r²SCAN predicts that the Ag2 Bi1 F8 Sr1(12$\bar{2}$) surface (space group P$\bar{1}$) (Ag2 Bi1 F8 Sr1-terminated, with Ag2 Bi1 F8 Sr1 beneath) has a surface energy of 0.5 J m-2. r2SCAN+rVV10 gives the Ge1 Pb1 S4 Tl2(100) surface (space group P2$_1$/c) (Tl-terminated, with S beneath) a surface energy of 0.3 J m-2.